First-principles data

1. CsK3Se6 (#8): GGA-PBEsol formation energy -0.80 eV/atom
2. Y2ScAlO6 (P4/mmm): SevenNet-0 (machine-learned potential) formation energy -3.14 eV/atom
3. MgZnCl4 (#115): PET-MAD-S 1.6+D3(BJ) (machine-learned potential) formation energy -1.76 eV/atom
4. Ca2Br3I (#187): SevenNet-0 (machine-learned potential) formation energy -1.95 eV/atom